First-principles data

r2SCAN meta-GGA predicts that Pd6PtZn [P4/mmm] has a magnetisation of 0.14 T and a spin polarisation at Fermi level of -42 %.
r2SCAN meta-GGA predicts that V3Sb(PO4)6 [P1] has a magnetisation of 0.054 T.
r2SCAN meta-GGA predicts that Na4Pu3SbS8 [R-3m] has a magnetisation of 0.46 T.
r2SCAN meta-GGA gives Ti4MnIr5 [P4/mmm] a magnetisation of 0.39 T and a spin polarisation at Fermi level of 0.0 %.
r2SCAN meta-GGA gives K2Pu3O8(TeO3)2 [P-1] a magnetisation of 0.20 T.
r2SCAN+rVV10 predicts that Ba4NS [C2/m] has a magnetisation of 0.027 T and a spin polarisation at Fermi level of 21 %.
r2SCAN meta-GGA predicts that Ra2AmSbO6 [R-3m] has a magnetisation of 0.43 T.
r2SCAN meta-GGA gives Fe3Rh [P4/mmm] a magnetisation of 2.22 T and a spin polarisation at Fermi level of -35 %. Experimentally, Fe0.75Rh0.25 (alloy) has a saturation moment per atom of 2.39 μB (0 K).
r2SCAN meta-GGA gives CaY3Ru [C2/m] a magnetisation of 0.062 T and a spin polarisation at Fermi level of 15 %.
r2SCAN+U gives Rb3Cu2InF9 [C2/m] a magnetisation of 0.051 T and a spin polarisation at Fermi level of -100 %.
r2SCAN meta-GGA gives NbPd12Au3 [P4/mmm] a magnetisation of 0.049 T and a spin polarisation at Fermi level of -18 %.
r2SCAN meta-GGA gives Mn2VAl [P4/mmm] a magnetisation of 0.88 T and a spin polarisation at Fermi level of 21 %. Measurements on Mn2VAl (L2_1 Heusler, Fm-3m) find a saturation moment per atom of 0.5 μB.
r2SCAN meta-GGA gives U3Fe2C5 [I4/mmm] a magnetisation of 0.12 T and a spin polarisation at Fermi level of -47 %.
r2SCAN+rVV10 predicts that KBeVTe3 [P21/m] has a magnetisation of 0.14 T.
r2SCAN+rVV10 predicts that Mn2NbSe6 [C2/m] has a magnetisation of 0.41 T and a spin polarisation at Fermi level of 70 %.
r2SCAN+U predicts that Cr3O5 [C2/c] has a magnetisation of 1.18 T and a spin polarisation at Fermi level of 100 %.